Calculated properties

compound & case & theory & remark & net s spin on the atom (in its PAW sphere) [electrons] & net p spin on the atom (in its PAW sphere) [electrons] & net d spin on the atom (in its PAW sphere) [electrons] \\
\hline
low-density non-crystalline InGaZnO₄ (mass density 5.24 g/cm³) & Ga atom (neighbours O at 1.82, 1.84, 1.84 and 1.87 Å; nearest metal Ga at 3.08 Å; 4.58 Å from the defect) at an O vacancy holding one H (charge 0; as H on metal; the missing O was bonded to 1 In, 1 Ga and 1 Zn; nearest metals In at 1.5 Å, Ga at 1.8 Å, Zn at 2.2 Å, Zn at 3.4 Å and Zn at 3.5 Å) & r2SCAN & a learned potential made the glass; this form is never the stable one in HSE06 & 0.004 & 0.004 & 0.001 \\